Simulation summary

formula	symmetry	system	method	result
In₂AsSb	R3̄m, #166	(101̄0) plane strained biaxially by +2%	PET-OMAD-S (machine-learned potential)	energy relative to the unstrained cell 3.807 meV/atom; mean in-plane stress, positive in tension 1.221 GPa
La2ScLuO6	Pm	-0.5% uniaxial strain along [001]	PBE	energy relative to the unstrained cell 0.166 meV/atom; uniaxial stress, positive in tension -0.587 GPa
BaSrMgReO₆	F4̄3m, #216	ε_[001] = -0.75%, uniaxial	PET-OMat-S (machine-learned potential)	energy relative to the unstrained cell 0.321 meV/atom; uniaxial stress, positive in tension -1.082 GPa
Sb₂S₃	-	two-dimensional (2D) nanosheet, uniaxially strained by -1.6% along a shortest lattice vector	PBE	energy relative to the unstrained cell 1.787 meV/atom; uniaxial stress, positive in tension -1.183 N/m
In₃AlGaAs₅	Cm, #8	[010] axis strained by +1%, remaining dimensions unchanged	PBEsol	energy relative to the unstrained cell 0.860 meV/atom; uniaxial stress, positive in tension 1.057 GPa
ZrSnS₂Se₂	-	two-dimensional (2D) nanosheet, strained +2.4% along both in-plane axes	SevenNet-l3i5 (machine-learned potential)	energy relative to the unstrained cell 9.027 meV/atom; mean in-plane stress, positive in tension 1.384 N/m
HfSnO₄	Cmmm, #65	(001) plane strained biaxially by +3%	PBE	energy relative to the unstrained cell 20.93 meV/atom; mean in-plane stress, positive in tension 8.302 GPa
Fe₆Co₅Ni	Cmmm, #65	(001) plane strained biaxially by -1%	EAM (force field)	energy relative to the unstrained cell 0.804 meV/atom; mean in-plane stress, positive in tension -1.109 GPa
TiSiC₂	P3m1, #156	(0001) plane strained biaxially by +2%	PET-OMat-S (machine-learned potential)	energy relative to the unstrained cell 8.245 meV/atom; mean in-plane stress, positive in tension 5.431 GPa
Ta₂Nb₃C₅	Immm, #71	ε_[100] = +0.75%, uniaxial	PET-OMAD-S (machine-learned potential)	energy relative to the unstrained cell 0.610 meV/atom; uniaxial stress, positive in tension 2.321 GPa
Ga₃AlPAs₃	Cm, #8	(010) plane strained biaxially by +1.6%	GFN1-xTB (tight binding)	energy relative to the unstrained cell 4.021 meV/atom; mean in-plane stress, positive in tension 1.774 GPa
Na2TaNbO6	Amm2	+2.4% uniaxial strain along [010], other dimensions held	PBE	energy relative to the unstrained cell 5.114 meV/atom; uniaxial stress, positive in tension 5.369 GPa
Ti₃Ni₃Al₂	Pm, #6	ε_biax = +2% in the (001) plane, all other strains zero	SevenNet-0 (machine-learned potential)	energy relative to the unstrained cell 10.08 meV/atom; mean in-plane stress, positive in tension 5.570 GPa
CaMg₂As₂	P3̄m1, #164	(0001) plane strained biaxially by -0.8%	PET-OMat-S+D3(BJ) (machine-learned potential)	energy relative to the unstrained cell 1.158 meV/atom; mean in-plane stress, positive in tension -1.041 GPa
ScAl3O6	Cm	+2.4% biaxial strain in the (100) plane	WC	energy relative to the unstrained cell 10.16 meV/atom; mean in-plane stress, positive in tension 6.555 GPa
Mg₄Zn₃O₇	R3m, #160	(0001) plane strained biaxially by -0.5%	rigid-ion Morse (force field)	energy relative to the unstrained cell 0.538 meV/atom; mean in-plane stress, positive in tension -1.870 GPa
α-Ga₂O₃	R3̄c, #167	ε_[112̄0] = -1.2%, uniaxial	PET-OMAD-S (machine-learned potential)	energy relative to the unstrained cell 1.202 meV/atom; uniaxial stress, positive in tension -3.282 GPa
ZrGe₂SiO₈	Cmmm, #65	(001) plane strained biaxially by -1.6%	rigid-ion Morse (force field)	energy relative to the unstrained cell 8.738 meV/atom; mean in-plane stress, positive in tension -9.039 GPa
HfNiGe₂	Pmn2₁, #31	ε_[001] = +2.4%, uniaxial	SevenNet-0 (machine-learned potential)	energy relative to the unstrained cell 2.216 meV/atom; uniaxial stress, positive in tension 1.831 GPa
HfVRe	Imma, #74	+4.5% shear, axes [001] and [100]	PET-MAD-S 1.6 (machine-learned potential)	energy relative to the unstrained cell 6.556 meV/atom; shear stress 2.899 GPa
TaNb₃C₂N₂	Pmm2, #25	(100) plane strained biaxially by -2.25%	MACE-MPA-0 (machine-learned potential)	energy relative to the unstrained cell 20.37 meV/atom; mean in-plane stress, positive in tension -13.37 GPa
hexagonal La₂O₂S	P3̄m1, #164	(112̄0) plane strained biaxially by -1.2%	PET-OMat-S (machine-learned potential)	energy relative to the unstrained cell 2.902 meV/atom; mean in-plane stress, positive in tension -1.995 GPa
8H-SiC	-	[11̄00] axis strained by +1%, remaining dimensions unchanged	GFN1-xTB (tight binding)	energy relative to the unstrained cell 1.389 meV/atom; uniaxial stress, positive in tension 3.920 GPa
A15 Cr₃Si	-	(111) plane strained biaxially by -3.6%	PET-OMAD-S (machine-learned potential)	energy relative to the unstrained cell 48.16 meV/atom; mean in-plane stress, positive in tension -20.72 GPa